r²SCAN predicts that In2GaAl3P3As3 (Cm) (remark: doubtful: it includes the strain energy of another functional's geometry) has a mixing enthalpy with respect to R3m GaAlPAs and R3m InAlPAs of -1.948 meV per atom.